Simulation summary

LDA run on HfMoCSi (space group R3m) (remark: doubtful: it includes the strain energy of another functional's geometry) finished: enthalpy of formation = -0.5 eV atom⁻¹
PET-OMAD-S (machine-learned potential) run on orthorhombic MoWSi₄ (space group Cmme) finished: enthalpy of formation = -0.5 eV atom⁻¹
r2SCAN run on triclinic CoRb₂CsF₆ (space group P-1) finished: magnetic moment per atom = 0.4 μ_B/atom
LDA run on monoclinic Pt₃VSe₈ (space group P2/m) finished: magnetic moment per atom = 0.1 μ_B/atom